## K2CdSnI6 (space group R3)
AM05 results
elastic Debye temperature: 97.01 K

## monoclinic CsTlIn2Cl4 (space group No. 10), fixed RbTlIn2Cl4 cell
DFT (r2SCAN) results
elastic Debye temperature: 118.1 K